- Ba3YAl2O8 (P2/c): hybrid DFT (HSE06) calculated least direct gap 2.41 eV
- TlAg2AlSe4 (No. 82): r2SCAN+rVV10 mean Bader basin volume (Tl) 26.0 Å³, mean Bader basin volume (Ag) 23.6 Å³, mean Bader basin volume (Al) 6.4 Å³, mean Bader basin volume (Se) 33.0 Å³
- C4H7KO6 (Cc): DFT (r2SCAN) r2SCAN gap without the coupling 5.04 eV
- NbCo4Al5 (No. 123): DFT (r2SCAN) shear modulus 115 GPa, Young's modulus 282 GPa, Poisson ratio 0.23, density 6.20 g/cm³, hydrostatic bulk modulus 173 GPa, universal anisotropy index 0.38